DFT results

Within r2SCANh, Y8HfTi3Sn4O28 [P2/m, #10] is found to have a formation energy of -3.3 eV per atom.
Dy2MgCo2 [Immm, #71] was studied in r2SCAN, where its formation energy equals -0.1 eV per atom.
TiTaN2 [P4/mmm] was studied in r2SCAN, where its formation energy equals -1.5 eV per atom.
Within r2SCAN+rVV10, Ca3MgTe4 [Cmmm, #65] is found to have a formation energy of -1.7 eV per atom.
Within HSE06, Pb3P4O13 [P-1, #2] is found to have a formation energy of -2.1 eV per atom.
TlSbO2 [C2/c, #15] was studied in rev-vdW-DF2, where its formation energy equals -1.2 eV per atom.
BaGaBi2 [C2/c] was studied in r2SCAN, where its formation energy equals -0.6 eV per atom.
ZnTiNb2O8 [C2/c] was studied in r2SCAN, where its formation energy equals -2.8 eV per atom.
Bi7V8WO32 [P1, #1] was studied in r2SCAN, where its formation energy equals -2.1 eV per atom.
Within r2SCAN+rVV10, In4Se3 [Pnnm] is found to have a formation energy of -0.6 eV per atom.
Within r2SCAN+rVV10, TlPd2Se3 [P-3m1, #164] is found to have a formation energy of -0.4 eV per atom.
Within r2SCAN, MnCuAl2 [I4/mmm, #139] is found to have a formation energy of -0.2 eV per atom.
Within r2SCAN, RhSn2 [I4/mcm, #140] (non-spin-polarized) is found to have a formation energy of -0.4 eV per atom.
ScInS3 [Cmc21] was studied in HSE06, where its formation energy equals -1.4 eV per atom.
ScSb15Br48 [Cm] was studied in HSE06+D3, where its formation energy equals -0.7 eV per atom.
CeRhIn [P-62m, #189] was studied in r2SCAN, where its formation energy equals -0.8 eV per atom.
Tb2Zn2Ga3 [Cmcm, #63] was studied in r2SCAN, where its formation energy equals -0.6 eV per atom.
Pb7In16SnO40 [Fmm2, #42] was studied in r2SCAN, where its formation energy equals -1.5 eV per atom.
Within r2SCAN, Ti5NbIr6 [Immm, #71] is found to have a formation energy of -0.9 eV per atom.
face-centered cubic Tl (non-spin-polarized) was studied in r2SCAN+rVV10, where its formation energy equals 0.0 eV per atom.
Within r2SCAN+rVV10, LiGeSbSe3 [P2_1/c, #14] is found to have a formation energy of -0.5 eV per atom.
Zn8Ta7NbO28 [Cm, #8] was studied in r2SCANh, where its formation energy equals -2.5 eV per atom.
Within r2SCAN, Hf4CoAg [F-43m] is found to have a formation energy of -0.1 eV per atom.
Within r2SCAN, Pd6BeSb2 [P-62m, #189] is found to have a formation energy of -0.5 eV per atom.